Computed values

When the etch step (*N)3SiF + HF(g) + H2O(g) → (*N)2SiF2 + *NH + H2O(g) (HF breaking the Si-N back bond, with H2O as the proton's relay) on amorphous Si3N4 with 4.3 NH2 and 4.3 NH per nm² (at a site where one Si atom starts bonded to F at 1.59, N at 1.73, N at 1.76, N at 1.78 Å, 1.16 nm² cell) is calculated with r²SCAN+rVV10 (remark: one patch of a glass that a learned potential made; one site of one small amorphous model; the surface is metastable, as it has a lower form), the interatomic Si-F distance in the activated complex (bond made by the reaction) is 2.29 angstrom, the interatomic O-H distance in the activated complex (bond made by the reaction) is 1.02 angstrom, the interatomic N-H distance in the activated complex (bond made by the reaction) is 1.05 angstrom, the fluorine-hydrogen distance in the transition-state geometry, for the bond that breaks is 1.49 angstrom, the oxygen-hydrogen distance in the transition-state geometry, for the bond that breaks is 1.71 angstrom and the silicon-nitrogen distance in the transition-state geometry, for the bond that breaks is 1.87 angstrom.
When the etch step (*O)3Si(CH3) + HF(g) + NH3(g) → (*O)3SiF + CH4(g) + NH3(g) (HF replacing CH3, with NH3 as the proton's relay) on amorphous SiO2 with 4.1 Si-CH3 per nm² (at the Si that starts bonded to O at 1.62, O at 1.64, O at 1.67 and C at 1.85 Å, whose 1.85 Å bond breaks, 1.45 nm² cell) is calculated with r²SCAN+rVV10 (remark: one patch of a glass that a learned potential made; one site of one small amorphous model), the Si-F distance at the transition state (a bond that the reaction forms) is 1.68 Å, the N-H distance at the transition state (a bond that the reaction forms) is 1.01 Å, the C-H distance at the transition state (a bond that the reaction forms) is 1.39 Å, the fluorine–hydrogen separation in the transition state for the bond that breaks is 2.22 angstrom, the nitrogen–hydrogen separation in the transition state for the bond that breaks is 1.34 angstrom and the silicon–carbon separation in the transition state for the bond that breaks is 2.18 angstrom.